Calculated properties

With DFT-r2SCAN, we obtain for vacancy-assisted hafnium migration in tantalum silicide (TaSi<sub>2</sub>) [P6<sub>2</sub>22] (Ta-site species + V_Ta pair, chemical-potential range cut off by elemental precipitation or spontaneous vacancies, stability against other compounds not imposed) (remark: this method missed its lab check; an upper bound; diffusion in real samples may be far faster) a Ta-rich activation energy for diffusion via equilibrium vacancies of 9.10 eV and a Si-rich activation energy for diffusion via equilibrium vacancies of 7.72 eV. With DFT-HSE06, we obtain for a hydrogen interstitial defect in ordered GeSe<sub>0.75</sub>S<sub>0.25</sub> [P-1] (chemically ordered alloy) a nearest-neighbour H–Ge distance, charge state +1 of 1.51 Å and a nearest-neighbour H–Ge distance, charge state -1 of 1.75 Å. Calculations on a complex of silicon incorporated on the hafnium sublattice and silicon incorporated on the hafnium sublattice in ordered Hf<sub>0.5</sub>Zr<sub>0.5</sub>O<sub>2</sub> [Pc] (polar orthorhombic phase, Hf and Zr in alternate (001) planes, charge +1, spin 1/2, about C1 symmetry, nucleus: Zr with 7 O at 2.09 to 2.29 Å, 3.7 Å from the atom with the most spin) with DD-PBE0 on HSE06 geometries (remark: a lower, rearranged state exists; the isotropic part lacks core polarization) yield a ⁹¹Zr dipolar hyperfine term T (A∥ = a<sub>iso</sub> + 2T) of -0.33 MHz. With r2SCAN+rVV10, we obtain for a single Mn adatom on TiN(111), with a full layer of O in the places of the next N (remark: an idealized termination) a shortest distance to an O atom at the most stable adsorption site of 2.01 Å, an adsorption height at the most stable site, measured from the clean surface's topmost atom of 1.26 Å, a Bader charge in the ground-state adsorption site of 1.36 e and an adatom spin moment magnitude (Hirshfeld) at the preferred adsorption site of 4.61 μB.